rocksalt BaS, -2.4% equibiaxial strain in (110), other strain components zero; DFT (PBEsol); total energy per atom referenced to zero strain 14.43 meV atom⁻¹; mean in-plane stress (negative in compression) -2.974 GPa
α-Ti, (0001) in-plane biaxial strain of -1.2%; spline MEAM (force field); total energy per atom referenced to zero strain 3.477 meV atom⁻¹; mean in-plane stress (negative in compression) -2.730 GPa
zinc-blende InP (F-43m), +0.75% biaxial strain in the (111) plane; PET-OMAD-S (machine-learned potential); total energy per atom referenced to zero strain 1.199 meV atom⁻¹; mean in-plane stress (negative in compression) 1.001 GPa
tetragonal BaO2, shear strain of +1.5% between the [110] and [001] directions; PET-MAD-S 1.6 (machine-learned potential); total energy per atom referenced to zero strain 0.364 meV atom⁻¹; shear component of the stress tensor 0.472 GPa
PtK2Br4 (P4/mmm), +2% equibiaxial strain in (001), other strain components zero; LAK; total energy per atom referenced to zero strain 2.876 meV atom⁻¹; mean in-plane stress (negative in compression) 0.727 GPa
rock-salt NaF (Fm-3m), -3% uniaxial strain along [110]; PET-OMat-S+D3(BJ) (machine-learned potential); total energy per atom referenced to zero strain 2.836 meV atom⁻¹; σ (uniaxial, tension positive) -2.486 GPa
wurtzite InN (P63mc), (0001) in-plane biaxial strain of +2.4%; GFN1-xTB (tight binding); total energy per atom referenced to zero strain 8.055 meV atom⁻¹; mean in-plane stress (negative in compression) 3.011 GPa
3R-RhCuO2, (0001) in-plane biaxial strain of +1.6%; r2SCAN meta-GGA; total energy per atom referenced to zero strain 3.868 meV atom⁻¹; mean in-plane stress (negative in compression) 3.546 GPa
B1 ZrN, (001) in-plane biaxial strain of -1%; CHGNet 0.3.0 (machine-learned potential); total energy per atom referenced to zero strain 1.288 meV atom⁻¹; mean in-plane stress (negative in compression) -2.331 GPa
MgZnO2 (R-3m), +3% biaxial strain in the (0001) plane; PBE+D3(BJ); total energy per atom referenced to zero strain 18.48 meV atom⁻¹; mean in-plane stress (negative in compression) 9.719 GPa
AlB2N2P (P3m1), +0.75% biaxial strain in the (0001) plane; r2SCAN meta-GGA; total energy per atom referenced to zero strain 1.471 meV atom⁻¹; mean in-plane stress (negative in compression) 3.564 GPa
rock-salt CaTe (Fm-3m), -2% biaxial strain in the (111) plane; PET-OMAD-S (machine-learned potential); total energy per atom referenced to zero strain 5.638 meV atom⁻¹; mean in-plane stress (negative in compression) -1.448 GPa